[r2SCAN+rVV10] rearranged, initially bare monoclinic HfO2(001) surface at an adsorbed HF coverage of 0.9 nm⁻², 1.05 nm² cell: mean Bader charge before the modification (surface O bonded to 1 H of the added atoms) = -1.29 e, mean Bader charge after the modification (surface O bonded to 1 H of the added atoms) = -1.33 e, mean length of the intact back bonds to Hf before the modification (surface O bonded to 1 H of the added atoms) = 1.980 Å, mean length of the intact back bonds to Hf after the modification (surface O bonded to 1 H of the added atoms) = 2.126 Å
[r2SCAN-D4//ωB97X-D3(BJ)] the gas-phase dissociative ionization e⁻ + CF2=CFCH=CH2 → CF2CFCHCH + H⁺ + 2 e⁻, parent molecule: 1,1,2-trifluoro-1,3-butadiene: thermochemical threshold energy at 0 K = 18.21 eV
[PW6B95-D3(BJ)//ωB97X-D3(BJ)] gas-phase ligand exchange Ti(N(CH3)2)2Cl2 + AlH3 → TiH(N(CH3)2)Cl2 + AlH2(N(CH3)2) (remark: not checked against measurements): reaction enthalpy at 298 K = 29.7 kJ/mol
[optB86b-vdW] antiparallel bilayer SnS2 with AbC AcB stacking, sites lettered from the bottom, anions in capitals (remark: not checked against measurements): electrostatic potential step (vacuum above minus below) = 17.6 mV, interlayer shear mode of rigid layers = 20.2 cm-1, interlayer breathing mode of rigid layers = 32.3 cm-1, mean electrostatic potential at the upper layer's atoms minus the lower's = 17.7 mV
[r2SCAN molecular dynamics] clean W(100) surface, one impact of a neutral 25 eV He atom, incident along the normal, on a line that passes 0.19 Å from W 1.5 Å below the top and 0.21 Å from W 4.7 Å below the top, slab at 0 K (remark: not checked against measurements; one trajectory, not a mean): kinetic energy of the reflected He = 23.20 eV, share of its energy that the reflected He keeps = 92.8 %, exit angle of the reflected He (from the normal) = 29 degrees, scattering angle of the reflected He (from its incident direction) = 151 degrees
[HSE06 on r2SCAN geometries] Sn-doped SiGe (F-43m, 7.3×10²⁰ cm⁻³, 3.12% of Ge sites substituted), ordered alloy, periodic array of neutral dopants, at the undoped r2SCAN lattice, no spin-orbit coupling (remark: not checked against measurements): energy of the conduction valley at L relative to the band edge (undoped host) = 0.427 eV, change on doping in the energy of the conduction valley at L relative to the band edge = 0.020 eV
[dielectric-dependent range-separated hybrid r2SCAN] N-for-Se substitution in a freestanding 1T-phase HfSe2 monolayer: most stable charge with Fermi level in mid gap = -1 e, highest stable charge = 0.00 e, lowest stable charge = -1 e
[RPBE on r2SCAN geometries] nickel monosilicide (NiSi) (Pnma), Al substitutional on Ni (Al_{Ni}) (remark: not checked against measurements): solution energy (against bulk Al and bulk Ni) = 2.08 eV
[r2SCAN+rVV10] O atom adsorbed on the clean Ru(0001) surface, coverage 0.99 per nm²: net Bader charge on the adsorbate = -0.91 e, work function change on adsorption = 0.04 eV, magnitude of the adsorbate's Hirshfeld spin moment = 0.00 μB
[LAK ΔSCF on r2SCAN geometries] amorphous 3:1:2 indium-gallium-zinc oxide, Zn atom (neighbours O at 1.87, 1.92, 2.00 and 2.02 Å; nearest metal Zn at 2.86 Å; 2.52 Å from the defect) at interstitial H (charge +1; as a hydroxyl; nearest metals Zn at 2.5 Å, In at 2.5 Å, Zn at 2.7 Å, In at 2.8 Å and Ga at 3.5 Å) (remark: not checked against measurements; a learned potential made the glass; includes a lasting rearrangement of the glass; without the cell's charged background, about 0.2 eV higher per unit of positive charge): core-level Zn 2p binding-energy shift (relative to its element's mean in the defect-free film) = 0.46 eV
[HSE06 + transition-state theory with a kT/h prefactor] an O vacancy near the interface of amorphous Al2O3 on amorphous InGa3Zn2O8, 1.2 Å into the amorphous Al2O3 from interface 1, total charge 0, reaction: the O vacancy + H2 → 2 H on its cations (remark: one path at one site in one model; not checked against measurements): log10 of the zero-point-corrected forward rate per second (at 125 °C) = 6.6, log10 of the zero-point-corrected forward rate per second (at 400 °C) = 9.4
[PBEsol on r2SCAN geometries] amorphous SiO2 with one added Mn atom, charge +1, Fermi level at mid-gap, mean over cells' lowest sites (remark: not checked against measurements; a learned potential made the glass): solution energy (against bulk Mn) = 3.37 eV, solution energy (against a free Mn atom) = -1.18 eV
[B3LYP-D4/C-PCM with no outer waters] aqueous [ZrCl(OH)2(H2O)3]⁺, distorted octahedral, singlet: O-H bond length of the most positive H = 0.972 Å, zero-point energy = 254.7 kJ/mol, coordination number of Zr = 6
[PW6B95-D3(BJ)//ωB97X-D3(BJ)] gas-phase protolysis Ru(EtCp)(dmpd) + HCOOH → Ru(EtCp)(HCOO) + Hdmpd, Hdmpd: 2,4-dimethyl-1,3-pentadiene, dmpd: 2,4-dimethylpentadienyl (remark: the same calculation in ωB97M-V missed its lab check on activation energies; the saddle lies below the separated products; part of the path wasn't followed, so the barrier may be higher): activation enthalpy at 298 K (from separated reactants, singlet path) = 68.2 kJ/mol
[PBEsol on r2SCAN geometries] Ge(100)-(2×1), with one SH and one H on each dimer, and every SH on the same side of the row, recoil ejection of SH from the surface, kick along the outward normal to the group SH as a whole, which has 1 S-Ge bond to the surface and whose S lies 0.23 Å below the highest atom, 1.28 nm² cell at 0 K (remark: the same calculation in r2SCAN missed its lab check on differences between elements' cohesive energies): frozen-atom removal energy (to take neutral SH far away with every atom frozen) = 3.27 eV
[DD-PBE0 on HSE06 geometries] rutile tin(IV) oxide, Al–vacancy complex (Al_{Sn}–Vac_{O}), charge +2, spin 1/2, about Cs symmetry, nucleus: O with 1 Al at 2.03 Å and 2 Sn at 2.24 to 2.26 Å, with the most spin: isotropic ¹⁷O hyperfine coupling a = -53.5 MHz, axial ¹⁷O hyperfine coupling b (A∥ = a + 2b) = -128 MHz, quadrupole coupling eQVzz/h of ¹⁷O = -12.6 MHz, net spin on the atom (in its Voronoi cell) = 0.868 electrons
[PBEsol] elemental rhodium (Rh) (Fm-3m), B step (close-packed, with a triangular microfacet) on the (111) surface, unreconstructed, one layer high (remark: not checked against measurements; not resolved from the numerical error): step-step repulsion coefficient A (in an energy per length of A/w² for terraces of width w) = 191 meV Å
[r2SCAN+rVV10] NH2/NH-terminated amorphous Si3N4 (4.3 NH2/nm², 4.3 NH/nm²), tetrakis(dimethylamido)hafnium adsorbed on a full inhibitor layer of 2,2,6,6-tetramethyl-3,5-heptanedione (enol) (bound by Hthd + NH2* → C11H19O2* + NH3; 1.7 per nm²), less one molecule per cell,, 1.16 nm² cell (remark: one patch of a glass that a learned potential made; the reference layer relaxed to a lower form; the slab has a lower form): shortest distance from the molecule's H to the surface's H = 2.06 Å, height of the precursor's Hf above the undisturbed layer's top heavy atom = -0.3 Å, net Bader charge of the adsorbed molecule = 0.00 e
[PBEsol ΔSCF on r2SCAN geometries] monoclinic zirconium(IV) oxide, C–vacancy complex (C_{O}–Vac_{O}), charge 0, on the O site with 3 Zr at 2.05 to 2.16 Å and the O site with 4 Zr at 2.15 to 2.27 Å, atom: O with 4 Zr at 2.05 to 2.31 Å, 4.1 Å from the defect (remark: such values missed their lab check): core-level O 1s binding-energy shift (relative to the same site in the perfect crystal) = 0.34 eV, core-level O 1s binding-energy shift (relative to the mean over O's sites in the perfect crystal) = 0.57 eV
[r2SCAN+rVV10] an N dangling bond (backed by three Ga) near the interface of SiO2 on the polar faces of GaN, 0.9 Å into the GaN from interface 2, the N face, (000-1), of GaN against SiO2, total charge 0, reaction: N• + H2 → N-H + H (remark: one path at one site in one model; a higher saddle may be missing; not checked against measurements): forward barrier = 1.11 eV, reverse barrier = 1.49 eV
[HSE06 on r2SCAN+rVV10 geometries] ZB Al0.75Sc0.25N containing 16.7% lanthanum (cation basis), stress-free, one quasi-random Al28Sc12La8N48 cell (remark: this method missed its lab check): theoretical band gap (counting any defect levels) = 3.29 eV
[PBEsol] CoAl (Pm-3m), free-standing 0.8 nm thick (110) film, 4 atomic layers, with 8.9 F atoms/nm² adsorbed in an ordered layer on the top face, 300 K, current along [001], by projection on atomic spheres: share of the ballistic conductance (on the adsorbed F) = 1.2 %, share of the ballistic conductance (layer 1 from the top, Al/Co) = 25.0 %, share of the ballistic conductance (layer 2 from the top, Al/Co) = 22.1 %, share of the ballistic conductance (layer 3 from the top, Al/Co) = 18.4 %, share of the ballistic conductance (layer 4 from the top, Al/Co) = 33.3 %
[r2SCAN] amorphous indium gallium zinc oxide (In:Ga:Zn = 1:1:2 in atomic ratio) with interstitial hydrogen, charge -1, as a hydroxyl whose O is bonded to Zn at 2.10 Å, Zn at 2.13 Å, In at 2.19 Å, with the next O 1.8 Å from H (remark: a learned potential made the glass; this method's wavenumbers just missed their lab check): harmonic O-H stretch wavenumber = 3255 cm-1, O-H bond length = 0.989 Å, Bader charge of H = 0.62 e
[DLPNO-CCSD(T)/CBS//B3LYP-D4 plus ωB97M-V/SMD solvation] formation of SiF(OH)3 and Ga(OH)3(H2O) from HF and Si(OH)3(OGa(OH)2(H2O)) in an aqueous medium, undissociated molecules at 1 mol/L in pure water, no explicit solvent (remark: checked against only a few measurements; the continuum hydrates HF too weakly): Gibbs energy of reaction at 25 °C = -24.7 kJ/mol
[LAK on r2SCAN geometries] reduced-density amorphous InGaZnO4 (ρ = 5.24 g cm⁻³), O atom (bonded to 1 Ga and 2 Zn; 3.13 Å from the defect) at interstitial H (charge -1; as H on metal; nearest metals Zn at 1.6 Å, Zn at 1.8 Å, Zn at 3.3 Å, Ga at 3.4 Å and Ga at 3.7 Å) (remark: such values missed their lab check; a learned potential made the glass; usually not the lowest form at this charge): quadrupole coupling C_Q of ¹⁷O = 4.28 MHz
[harmonic transition-state theory on RPBE//rev-vdW-DF2] loss of one H atom from adsorbed CH3CH2CH2CH to the surface, forming CH3CH2CH2C* and H*, on Si-terminated Mo3Si(110): log10 of the forward rate constant in s⁻¹ (200 °C) = 9.3, log10 of the forward rate constant in s⁻¹ (300 °C) = 10.0, log10 of the forward rate constant in s⁻¹ (400 °C) = 10.5, log10 of the backward rate constant in s⁻¹ (300 °C, per site at unit coverages) = 12.0
[scalar-relativistic CCSD(T)] an isolated pair of neutral Cs and Au atoms, lowest electronic state found, relative to the separate atoms (remark: not checked against measurements): interaction energy (0.45 Å apart) = 6384.8 eV, interaction energy (0.5 Å apart) = 4631.5 eV, interaction energy (0.6 Å apart) = 2595.8 eV, interaction energy (0.7 Å apart) = 1506.7 eV, interaction energy (0.9 Å apart) = 573.8 eV, interaction energy (1 Å apart) = 361.9 eV
[HSE06 on r2SCAN+rVV10 geometries] orthorhombic Pca2_1 ZrO2 with Al and Y on 6.25% and 6.25% of the cation sites and compensating V_O on 3.12% of the O sites, stress-free, one quasi-random Zr28Al2Y2O62 cell (remark: not checked against measurements; a more distorted form of the stress-free polar phase is lower): theoretical band gap (counting any defect levels) = 4.90 eV
[r2SCAN] amorphous 1:1:4 indium-gallium-zinc oxide, Zn atom (bonded to 4 O at 1.96 to 2.01 Å), defect-free, quenched sample 2 (remark: such values missed their lab check; a learned potential made the glass; the sign means little, as η is near 1): quadrupole coupling C_Q of ⁶⁷Zn = 12.8 MHz, field-gradient asymmetry η = 0.94
[rev-vdW-DF2] Si(100)-(2×1), with one H on each dimer atom, band of the bend of SiH bonded to three Si (2 modes per cell) at the reacting site before the step Si-H* + Si(nPr)(OMe)3 → Si-Si(nPr)(OMe)2* + MeOH, 1.2 nm² cell: harmonic wavenumber (intensity-weighted mean) = 592 cm-1
[r2SCAN+rVV10] amorphous MgSiO3, reaction Si-O + HF → Si-F + H-O of one molecule with one Si-O bond, at one 1.59 Å bond picked for a low transition state, with the attacked Si bonded to 4 O, and the leaving O to 1 Si and 2 Mg at angles of 90° and 135° to the bond, in the product (remark: a learned potential made the glass; other bonds change too; the attacked bond doesn't fully break): Bader charge of the attacked Si = 3.25 e, Bader charge of the leaving O = -1.47 e, Bader charge of the molecule's F = -0.88 e, Bader charge of the transferred H = 0.63 e
[RPA+rSE@PBEsol//r2SCAN+rVV10] acetic acid adsorbed on α-cristobalite SiO2(101) with 4.9 Si-CH3 per nm², coverage 0.61 per nm², intact (remark: not checked against measurements): adsorption energy (negative if bound) = -0.48 eV